First-principles data

Crystal; Space group; System; lab value; Theory; Remark; Result
BaLa2MgO5; I4/mcm, #140; -; -; r2SCAN, of the electrons alone, at long wavelengths; -; "refractive index 2.057; birefringence 0.085"
Ti5MoCuGe; Pmm2, #25; -; -; PBEsol; -; "density 6.52 g/cm³; states at Fermi level 1.06 per eV per atom"
Cs2P2S6; Immm; -; -; r2SCAN+rVV10; -; "density 2.94 g/cm³; energy above competing phases -66 meV/atom; cohesive energy 3.56 eV/atom"
ScAlB4; P6/mmm; -; -; phonons alone in r2SCAN, at 300 K; -; mean free path of electrons at 300 K in r2SCAN 16.5 nm
Hf2Nb3H3; P4/nmm, #129; -; -; r²SCAN; -; "density 10.12 g/cm³; energy above competing phases 23 meV/atom; cohesive energy 5.18 eV/atom; states at Fermi level 0.71 per eV per atom"
AlOCl; Pca21, #29; -; -; r2SCAN+rVV10 with independent particles and G0W0's gap; -; electronic permittivity by independent particles 2.41
Cs2SbAs2; C2/m, #12; -; -; r2SCAN+rVV10; -; formation energy -0.48 eV/atom
BaCdBi; P-6m2; -; -; r2SCAN+rVV10; -; "density 7.13 g/cm³; energy above competing phases 142 meV/atom; cohesive energy 2.69 eV/atom; states at Fermi level 0.81 per eV per atom"
PbB2O3F2; P31m; -; -; G0W0 with spin-orbit coupling; -; computed band gap 7.62 eV
LiPdGa2; Fm-3m, #225; -; -; r2SCAN, for the best-conducting or the mean polarisation; above a zero of ε1 at 2.07 eV that is too damped to count; energy of the lowest plasmon for the best-conducting or the mean polarisation 13.66 eV
BaMg2Tl2; I4/mmm; -; -; r2SCAN, for the best-conducting or the mean polarisation; -; energy of the lowest plasmon for the best-conducting or the mean polarisation 9.88 eV
TlI; Cmcm, #63; -; -; Pollmann-Büttner model on r2SCAN+rVV10, with the ions' screening; -; "binding energy of the direct exciton with the ions' screening 0.0195 eV; radius of the direct exciton with the ions' screening 23.0 Å"
Li2SrTl3; P6/mmm, #191; -; -; r²SCAN; -; volume 25.9 Å³/atom
Li2PtH2; I4/mmm, #139; -; -; r²SCAN; -; resistivity at 300 K 9.1 μΩ cm
calcite-type ScBO3; -; -; -; r2SCAN+rVV10; -; magnetic moment 0.00 μB/atom
ScTeBr; Pmmn, #59; -; -; vdW-DF3-opt2; -; "barrier to sliding 2.03 meV/Å²; barrier to sliding, at the harder gap if there are two 2.03 meV/Å²"
BaSiN2; Cccm, #66; -; -; r²SCAN; without LO-TO splitting; highest zone-center phonon 1114 cm-1
BiOI; C2/m, #12; -; -; r2SCAN+D4; -; static dielectric constant 20.8
LiCdGaF6; P-31c, #163; -; -; r²SCAN; -; formation energy -2.85 eV/atom
2H-MoTe2; P63/mmc; start: r²SCAN; band gap 1.0 eV (single crystal, resistivity versus temperature); GW (G0W0@r2SCAN); -; computed band gap 1.08 eV
NaTlBi2; Fm-3m, #225; -; -; r2SCAN+rVV10, for the best-conducting or the mean polarisation; above a zero of ε1 at 2.96 eV that is too damped to count; energy of the lowest plasmon for the best-conducting or the mean polarisation 10.69 eV
KRa2LaO4; Cmmm; -; -; r²SCAN; -; formation energy -2.68 eV/atom
Cs2PdBr4; P4/mmm, #123; -; -; r2SCAN+rVV10; with a line 88% as strong at 122 cm⁻¹; frequency of the strongest Raman line 182 cm⁻¹
Ge3Te2I2; R-3m, #166; -; -; r2SCAN+rVV10; -; "hole mass in the heaviest direction 1.69 mₑ; holes' distance to the next band at their edge 0.89 eV; electrons' least distance to the next band, among the states near their edge 0.00 eV; holes' least distance to the next band, among the states near their edge 0.51 eV"